Q: What does rev-vdW-DF2 give for the reaction TaHCp2(NH)* → TaCp2(NH)* + H* on N-terminated ε-TaN(10-11)?
A: The Ta-H bond length in the transition state (breaking bond) is 2.79 Å, the magnitude of the imaginary vibrational wavenumber at the saddle point, slab kept rigid is 541 cm⁻¹, the q_ads(TS), net Bader charge is -1.20 e and the ZPVE correction to the forward barrier height is -0.06 eV.